DFT results

When LaNi2PbSi (lanthanum nickel lead silicide) (space group I4mm) is calculated with PET-OMat-S (machine-learned potential), the formation energy is -0.47 eV/atom.

We ran r2SCAN+D4 on Bi3InS3Se3 (space group R3m) (remark: doubtful: it includes the strain energy of another functional's geometry) and found that its formation energy is -0.50 eV/atom.

When AlHf2NbO8 (space group I-4) is calculated with TPSS (remark: doubtful: it includes the strain energy of another functional's geometry), the formation energy is -3.15 eV/atom.

When HfZrNb2O8 (hafnium zirconium niobium oxide) (space group Pmm2) is calculated with r2SCAN (remark: doubtful: it includes the strain energy of another functional's geometry), the formation energy is -3.13 eV/atom.

We ran r2SCAN+rVV10 on Sr2BiNbO6 (strontium bismuth niobium oxide) (space group Amm2) and found that its formation energy is -2.57 eV/atom.

We ran PBE on La2FeSiO6 (space group P-1) (remark: not the ground state) and found that its formation energy is -2.70 eV/atom.

When Y2BiNbO7 (yttrium bismuth niobium oxide) (space group Imma) is calculated with BLYP (remark: doubtful: it includes the strain energy of another functional's geometry), the formation energy is -2.93 eV/atom.

When LiLaHfTiO6 (space group F-43m) is calculated with LAK, the formation energy is -3.42 eV/atom.

We ran PBE on Sr2GaNbN4 (strontium gallium niobium nitride) (space group P4mm) (remark: doubtful: it includes the strain energy of another functional's geometry) and found that its formation energy is -0.75 eV/atom.

When Ta4CN (space group P31m) is calculated with PBE (remark: doubtful: it includes the strain energy of another functional's geometry), the formation energy is -0.84 eV/atom.

We ran LDA on SnGeSi2N4 (space group I-4) and found that its formation energy is -0.50 eV/atom.

We ran SCAN on ZrWC (zirconium tungsten carbide) (space group P3m1) and found that its formation energy is -0.36 eV/atom.

We ran MACE-MPA-0 (machine-learned potential) on VGeSi (space group Fdd2) and found that its formation energy is -0.30 eV/atom.

When Ga2Al2NAs3 (space group P-4m2) is calculated with PET-OMAD-S (machine-learned potential), the formation energy is -0.40 eV/atom.

We ran PBEsol on NaLiSe2 (space group P3m1) and found that its formation energy is -0.82 eV/atom.

We ran LDA on the Ca-Cd-Sn compound CaCdSn (space group P-62m) and found that its formation energy is -0.59 eV/atom.